{"formula": "vapor-phase ligand metathesis of SiH2I2 with Al(CH3)3 giving SiHI2CH3 and AlH(CH3)2", "xc": "CCSD(T)//ωB97X-D3(BJ)", "remark": "not checked against measurements", "reaction enthalpy ΔHr (298 K) [kJ/mol]": -12.7}
{"formula": "Ru(0001) (clean surface)", "case": "HfCl4 adsorbed on a full inhibitor layer of ethanol (bound by EtOH → C2H5O* + ½ H2; 5.7 per nm²), 1.57 nm² supercell, gas pressure 10 Pa", "xc": "transition-state theory on rev-vdW-DF2//r²SCAN+rVV10", "remark": "not checked against measurements; it binds more strongly between the inhibitors; with estimated vibrations", "log10 θeq of the intact molecule at 250 °C, neglecting reactions": -12.0}
{"formula": "amorphous phase of InGaZnO4 (270 K/ps quench)", "case": "O atom (bonded to 2 Ga and 1 Zn; 3.14 Å from the defect) at an O vacancy holding one H (charge +1; as H on metal; the missing O was bonded to 2 In and 2 Zn; nearest metals Zn at 2.0 Å, Zn at 2.0 Å, In at 2.1 Å, Zn at 3.2 Å and Ga at 3.3 Å)", "xc": "HSE06 on r²SCAN geometries", "remark": "such values missed their lab check; a learned potential made the glass; includes a lasting rearrangement of the glass", "¹⁷O QCC (C_Q) [MHz]": 5.69}
{"formula": "W(CO)6 on the bare CoSi2(111) surface, terminated by a complete Si-Co-Si trilayer", "case": "coverage 0.91 per nm², reacted: split into WC5O5 (on Co and Si) and CO (on Co), 1 W-C bond opened", "xc": "r²SCAN+rVV10", "remark": "not checked against measurements; other products may be lower", "reaction energy for chemisorption from the gas, with reaction at the surface (negative = exothermic) [eV]": -2.24}
{"formula": "removal of one neutral PH3 fragment from the free CuCl(PH3)⁻ ion to leave CuCl⁻", "xc": "ωB97M-V//ωB97X-D3(BJ)", "remark": "not checked against measurements", "energy of dissociation at 0 K [eV]": 0.43}
{"formula": "Nb", "sg": "No. 229", "case": "substitutional Rh impurity", "xc": "RPBE + defect scattering theory", "residual resistivity per atomic percent in the dilute limit [μΩ cm per at.%]": 1.94}
{"formula": "SiMe3(NHSiMe3) adsorbed on hydroxylated anatase TiO2(001), with 4.7 terminal OH per nm²", "case": "molecularly adsorbed at 0.78 per nm²", "xc": "r²SCAN+rVV10", "remark": "the real surface's reconstruction is left out", "adsorbate charge state from Bader charge analysis (net charge, electron gain negative) [e]": 0.11, "adsorption-induced vacuum level shift [eV]": -0.50}
{"formula": "non-crystalline Si3N4 with 4.3 surface NH2 and 4.3 surface NH per square nanometer", "case": "reaction PH2(tBu) → C4H10P* + H* (by P-H scission, with the H going to the surface's N, opening one of the surface's Si-N bonds; PH2(tBu) = (tert-butyl)phosphine), A = 1.16 nm² per cell", "xc": "rev-vdW-DF2//r²SCAN+rVV10", "remark": "not checked against measurements; its edge-sharing tetrahedra may be unusually reactive; one patch of a glass that a learned potential made; the slab has a lower form", "final-state energy with products adsorbed, relative to reactants at infinite separation [eV]": 0.30}
{"formula": "bare W(110) slab", "case": "C atom (in C6H5CoO; bonded to H, 2 C and Co; one of 5 alike) of the adsorbed product of the step CoCp(CO)2 → Co(C5H5)(CO)* + CO*, adsorbate coverage of 0.88 per nm²", "xc": "r²SCAN+rVV10", "remark": "the product may have lower forms", "internuclear distance of the carbon-hydrogen bond [Å]": 1.08, "d_C-C [Å]": 1.42, "internuclear distance of the carbon-cobalt bond [Å]": 2.10, "height along the surface normal, measured from the adsorbate-free slab's topmost heavy atom [Å]": 3.7}
{"formula": "gaseous OEt", "case": "name: ethoxyl radical", "xc": "B2GP-PLYP-D3(BJ)//ωB97X-D3(BJ)", "remark": "not checked against measurements", "anion vertical detachment energy [eV]": 1.80}
{"formula": "V_O defect in the interface region of a-HfO2 on a-InGa3Zn2O8", "case": "site with 3 Hf and 1 Zn neighbors in amorphous HfO2, 2.0 Å away from interface 1", "xc": "DFT-HSE06", "remark": "one site in one model; one charge is only metastable; a charge may be bound only by the small cell; this method missed its lab check", "ε(+1/0) − E_VBM, a-InGa3Zn2O8 [eV]": 4.06, "E_CBM(a-InGa3Zn2O8) − ε(+1/0) [eV]": -1.20, "ε(+1/0) − E_VBM, a-HfO2 [eV]": 3.51, "E_CBM(a-HfO2) − ε(+1/0) [eV]": 2.04}
{"formula": "4H-SiC", "case": "C-site F next to C-site N, 4H polytype, charge +1, spin 1/2, on the hexagonal site of C and the quasi-cubic site of C, about C1 symmetry, nucleus: Si with 3 C at 1.87 to 1.99 Å, 3.11 Å from the atom with the most spin", "xc": "r²SCAN on HSE06 geometries", "remark": "this charge is never the stable one; rough, as it's sensitive to the k-mesh; the isotropic part lacks core polarization", "isotropic hyperfine constant a(²⁹Si) [MHz]": 48.6, "b(²⁹Si) (A∥ = a + 2b) [MHz]": -5.50}
{"formula": "gas-phase reaction MnCp(CO)2(CNMe) → MnCp(CO)2 + CNMe", "case": "CNMe: methyl isocyanide", "xc": "r²SCAN-D4//PBE0-D3(BJ)", "remark": "this method missed its lab check; a ground state's spin is unsure", "bond dissociation energy at 298 K (as an enthalpy) [kJ/mol]": 227.7}
{"formula": "adsorbate-free α-MoO3(010)", "case": "ligand transfer O* + SF4 → O-SF3* + F*, which hands F to a top Mo atom (originally bonded to 6 O), surface area of 1.29 nm² per cell", "xc": "HSE06-D3(BJ)//r²SCAN+rVV10", "remark": "not checked against measurements; a lower path may exist; the slab may be too thin", "intrinsic activation energy (relative to the adsorbed reactant) [eV]": 0.96, "energy of the transition state relative to the isolated reactants [eV]": 0.70, "backward reaction barrier [eV]": 0.13, "effective barrier, defined as the largest rise from any state to a later state [eV]": 0.96}
{"formula": "2H-AlN", "case": "H interstitial defect next to a H interstitial defect, lowest formation energy configuration for each q", "xc": "DFT-HSE06", "remark": "the pair may not be bound; not checked against measurements", "formation energy relative to the unstrained crystal at -1.5% hydrostatic volume strain, charge +2, Fermi energy at the valence band edge [meV]": 180, "formation energy relative to the unstrained crystal at +1.5% hydrostatic volume strain, charge +2, Fermi energy at the valence band edge [meV]": -180, "strain-induced shift in formation energy under -2% in-plane biaxial strain on (001), q = +2, EF = E_VBM [meV]": 19, "strain-induced shift in formation energy under +2% in-plane biaxial strain on (001), q = +2, EF = E_VBM [meV]": 22, "formation energy at -1% strain under [100] uniaxial stress relative to the unstrained crystal, charge state +2, energetically most favourable orientation, Fermi level at the valence band maximum [meV]": -18, "formation energy at +1% strain under [100] uniaxial stress relative to the unstrained crystal, charge state +2, energetically most favourable orientation, Fermi level at the valence band maximum [meV]": -12}
{"formula": "bare amorphous HfO2", "case": "reaction Hf(hfac)* + Hhfac(g) → Hf(hfac)2* + H* (on O) at a top Hf atom (originally bonded to 5 O), 1.19 nm² cell", "xc": "rev-vdW-DF2//r²SCAN+rVV10", "remark": "not checked against measurements; a state may be metastable; crowded by its periodic images; one patch of a glass that a learned potential made", "reaction energy of ligand uptake [eV]": -0.92}